Task: estimate the LDA on rescaled PBEsol geometries result for the loosely packed step along the [1-100] direction on the (0001) facet of hexagonal titanium (P63/mmc) (non-reconstructed (11-27) vicinal with single-height steps separating terraces of width 5.1 Å, per-step average over the alternating pair) (remark: the same calculation in r2SCAN+rVV10 missed its lab check).
Answer: energy to form one repeat length of step edge 577 meV and step line energy 116.3 meV/Å